formula & space group & theory & result \\
\hline
Y$_{3}$SnN$_{2}$ & P6$_{3}$/mmc, #194 & DFT-r2SCAN & resistivity times mean free path along worst axis 95.2 ×10⁻¹⁶ Ω m² \\
Ti2PtZn & I4/mmm & DFT-r2SCAN & resistivity times mean free path along worst axis 9.91 ×10⁻¹⁶ Ω m² \\
Ba$_{2}$Sr$_{2}$Pt$_{3}$ & C2/m, #12 & DFT-r2SCAN & resistivity times mean free path along worst axis 72.3 ×10⁻¹⁶ Ω m² \\
Ta$_{10}$Ga$_{6}$C & P$\bar{3}$1m, #162 & DFT-r2SCAN & resistivity times mean free path along worst axis 36.9 ×10⁻¹⁶ Ω m² \\
Au$_{5}$Al$_{2}$ & C2/c, #15 & DFT-r2SCAN & resistivity times mean free path along worst axis 14.7 ×10⁻¹⁶ Ω m² \\
Zr4Ni3Al16 & P4/mmm & DFT-r2SCAN & resistivity times mean free path along worst axis 19.7 ×10⁻¹⁶ Ω m² \\
Pd$_{2}$GeSb & Pmc2$_{1}$, #26 & DFT-r2SCAN & resistivity times mean free path along worst axis 16.4 ×10⁻¹⁶ Ω m² \\
CuNiMnTe3 & P21/m & r2SCAN+rVV10 & resistivity times mean free path along worst axis 59.3 ×10⁻¹⁶ Ω m²; spin polarisation of current 20 % \\
Zn$_{2}$Ga$_{2}$Al$_{3}$ & C2/m, #12 & DFT-r2SCAN & resistivity times mean free path along worst axis 6.99 ×10⁻¹⁶ Ω m² \\
Ca$_{2}$RhIrGe$_{2}$ & Ibam, #72 & DFT-r2SCAN & resistivity times mean free path along worst axis 26.3 ×10⁻¹⁶ Ω m² \\
MnPd$_{6}$Al$_{5}$ & Cmmm, #65 & DFT-r2SCAN & resistivity times mean free path along worst axis 13.8 ×10⁻¹⁶ Ω m² \\
ordered LaRh$_{2}$Sb$_{1.5}$As$_{0.5}$ & P$\bar{4}$m2, #115 & DFT-r2SCAN & resistivity times mean free path along worst axis 54.2 ×10⁻¹⁶ Ω m² \\
NbWMo & C2/m, #12 & DFT-r2SCAN & resistivity times mean free path along worst axis 8.60 ×10⁻¹⁶ Ω m² \\
TiPd$_{12}$Sn$_{3}$ & P4/mmm, #123 & DFT-r2SCAN & resistivity times mean free path along worst axis 45.5 ×10⁻¹⁶ Ω m² \\
Ca2LaBiN & P4/mmm & r2SCAN+rVV10 & resistivity times mean free path along worst axis 24.3 ×10⁻¹⁶ Ω m² \\
SrY$_{2}$Ir$_{2}$ & I4/mmm, #139 & DFT-r2SCAN & resistivity times mean free path along worst axis 36.8 ×10⁻¹⁶ Ω m² \\
YMg$_{2}$Zn$_{4}$ & Immm, #71 & DFT-r2SCAN & resistivity times mean free path along worst axis 28.1 ×10⁻¹⁶ Ω m² \\
Fe$_{3}$Rh$_{3}$Pd$_{2}$ & Immm, #71 & DFT-r2SCAN & resistivity times mean free path along worst axis 17.7 ×10⁻¹⁶ Ω m²; spin polarisation of current 68 % \\
Mg6RhAu3 & P21/m & DFT-r2SCAN & resistivity times mean free path along worst axis 23.7 ×10⁻¹⁶ Ω m² \\
Cu$_{5}$FeS$_{4}$ & Pm, #6 & DFT-r2SCAN & resistivity times mean free path along worst axis 982 ×10⁻¹⁶ Ω m² \\
Ti$_{6}$Sb$_{2}$S & P$\bar{6}$2m, #189 & DFT-r2SCAN & resistivity times mean free path along worst axis 32.5 ×10⁻¹⁶ Ω m²; spin polarisation of current -16 % \\
Ba3Bi2InO9 & P-3m1 & DFT-r2SCAN & resistivity times mean free path along worst axis 143 ×10⁻¹⁶ Ω m² \\
Sr$_{3}$PtO$_{6}$ & R$\bar{3}$, #148 & DFT-r2SCAN & resistivity times mean free path along worst axis 70.4 ×10⁻¹⁶ Ω m²; spin polarisation of current -100 % \\
CaInBi & Pnma & r2SCAN+rVV10 & resistivity times mean free path along worst axis 51.8 ×10⁻¹⁶ Ω m² \\